Calculated properties

| compound | case | method | remark | energy change on moving the solute from a substitutional site in bulk Mo to the most stable segregation site [eV] |
|---|---|---|---|---|
| Cu at the Σ17 (530)[001] symmetric tilt grain boundary in bcc Mo | one solute atom per 0.87 nm² | r2SCAN | this method missed its lab check | -0.93 |